Calculated properties

According to r²SCAN, a Ga atom (bonded to 4 O; 3.64 Å from the defect) at interstitial H (charge -1; as a hydroxyl; nearest metals Zn at 2.2 Å, Ga at 2.2 Å, Ga at 2.6 Å, Zn at 2.8 Å and In at 3.1 Å) in amorphous InGaZnO4 (remark: not checked against measurements; a learned potential made the glass; metals trap two of the electrons, and in HSE06 such forms are almost never as stable as charge +1; includes a lasting rearrangement of the glass; without the cell's charged background, about 0.2 eV higher per unit of positive charge; with the core hole its sign may differ) has a ΔE_B(Ga 1s, initial state) with respect to the pristine-film Ga average of -0.26 eV and a Ga 1s binding energy shift in the initial-state approximation, relative to the same atom without the defect of 0.00 eV.